Computed values

| formula | symmetry | functional | distance to the next valence band [eV] |
|---|---|---|---|
| monoclinic AgYCa2Te4 | P2/m | r²SCAN+rVV10 | 0.27 |
| hexagonal SnLa3LiS7 | P63 | r²SCAN | 0.02 |
| triclinic C11H6O4 | P-1 | r²SCAN+rVV10 | 0.19 |
| monoclinic TbSm2Tl3S6 | C2/m | r²SCAN+rVV10 | 1.06 |
| monoclinic pentasodium triphosphate | C2/c | r²SCAN | 0.00 |
| C34H30N4O12 | P-1 | r²SCAN+rVV10 | 0.09 |
| NaTl2AlF6 | R-3m | r²SCAN | 0.01 |
| triclinic C10H10N2O8 | P-1 | r²SCAN+rVV10 | 0.01 |
| trigonal ordered Mg0.5Cd0.5Se | P3m1 | r²SCAN+rVV10 | 0.00 |
| tetragonal Sn5Ni5Ta4 | I-4 | r²SCAN | 0.15 |
| rhombohedral Al4Y3LaO12 | R32 | r²SCAN | 0.13 |
| Tl2BaCeSe4 | P2/m | r²SCAN+rVV10 | 0.72 |